First-principles data

Crystal & Space group & Functional & Result \\
\hline
FeTa2B2 & Cmmm & r2SCAN meta-GGA & DOS at E_F with SOC 0.20 per eV per atom; spin-orbit-corrected cohesive energy E_coh 7.08 eV per atom \\
Ti2Pt2Cu2InAl & P-4m2 & r2SCAN meta-GGA & DOS at E_F with SOC 0.41 per eV per atom \\
Mn2TlCs3Cl9 & P-3m1 & r²SCAN+U+rVV10 & DOS at E_F with SOC 0.11 per eV per atom \\
IrNi4Mn & Cmmm & r2SCAN meta-GGA & DOS at E_F with SOC 0.79 per eV per atom; spin-orbit-corrected cohesive energy E_coh 4.75 eV per atom \\
AlIrRuSc & F-43m & r2SCAN meta-GGA & DOS at E_F with SOC 0.65 per eV per atom; spin-orbit-corrected cohesive energy E_coh 5.89 eV per atom \\
Pd3IrCa2Sb4 & P-4m2 & r2SCAN meta-GGA & DOS at E_F with SOC 0.55 per eV per atom \\
Ga2ZnAu4 & R-3m & r2SCAN meta-GGA & DOS at E_F with SOC 0.27 per eV per atom \\
Cr2TlRb3Br9 & P-3m1 & r²SCAN+U+rVV10 & DOS at E_F with SOC 0.08 per eV per atom \\
VNi15Sb4 & P4/mmm & r2SCAN meta-GGA & DOS at E_F with SOC 0.83 per eV per atom \\
LaMgPt2Zn2 & P-3m1 & r2SCAN meta-GGA & DOS at E_F with SOC 0.31 per eV per atom; spin-orbit-corrected cohesive energy E_coh 3.97 eV per atom \\
InIr8Y3 & R3m & r2SCAN meta-GGA & DOS at E_F with SOC 0.86 per eV per atom \\
Au5PdCa8 & I-4 & r2SCAN meta-GGA & DOS at E_F with SOC 0.47 per eV per atom \\
Ti2NiTe4 & C2/m & r2SCAN meta-GGA & DOS at E_F with SOC 0.48 per eV per atom \\
SnCu2Te4 & I-42m & r²SCAN+rVV10 & DOS at E_F with SOC 0.48 per eV per atom \\
Ru6V5Ta & Cmmm & r2SCAN meta-GGA & DOS at E_F with SOC 1.03 per eV per atom; spin-orbit-corrected cohesive energy E_coh 5.92 eV per atom \\
Sn5Pd3La2 & Ibam & r2SCAN meta-GGA & DOS at E_F with SOC 0.33 per eV per atom \\
RuHf6Si2 & P-62m & r2SCAN meta-GGA & DOS at E_F with SOC 0.98 per eV per atom; spin-orbit-corrected cohesive energy E_coh 6.29 eV per atom \\
Mn2AgI6 & P-31m & r²SCAN+U+rVV10 & DOS at E_F with SOC 0.64 per eV per atom \\
Y2LaCaSb4 & P2/m & r²SCAN+rVV10 & DOS at E_F with SOC 0.40 per eV per atom \\
Mn2PtTe6 & P-31m & r²SCAN+rVV10 & DOS at E_F with SOC 0.36 per eV per atom \\
AgAu4 & I4/m & r2SCAN meta-GGA & DOS at E_F with SOC 0.27 per eV per atom \\
PtCoSc2C & P4/mmm & r2SCAN meta-GGA & DOS at E_F with SOC 0.45 per eV per atom; spin-orbit-corrected cohesive energy E_coh 5.80 eV per atom \\
Sn2Pd4Ba & I4/mcm & r2SCAN meta-GGA & DOS at E_F with SOC 0.42 per eV per atom \\
AuPtYCa & Amm2 & r2SCAN meta-GGA & DOS at E_F with SOC 0.65 per eV per atom \\
PdAu3Al & C2/m & r2SCAN meta-GGA & DOS at E_F with SOC 0.28 per eV per atom \\
Al2ZnPt8 & C2/m & r2SCAN meta-GGA & DOS at E_F with SOC 0.58 per eV per atom; spin-orbit-corrected cohesive energy E_coh 5.08 eV per atom \\
Sn5Se5S & C2/m & r²SCAN+rVV10 & DOS at E_F with SOC 0.38 per eV per atom \\
Ag3AuI8 & C2/m & r²SCAN+rVV10 & DOS at E_F with SOC 0.60 per eV per atom \\
PtPd5Sr8 & I-4 & r2SCAN meta-GGA & DOS at E_F with SOC 0.38 per eV per atom \\
CuBa3Te2O9 & P-3m1 & r2SCAN meta-GGA & DOS at E_F with SOC 0.09 per eV per atom \\
Cu2Bi2SrO4Te2 & I4/mmm & r²SCAN+rVV10 & DOS at E_F with SOC 0.30 per eV per atom \\
Pt2Ba & Fd-3m & r2SCAN meta-GGA & DOS at E_F with SOC 0.49 per eV per atom \\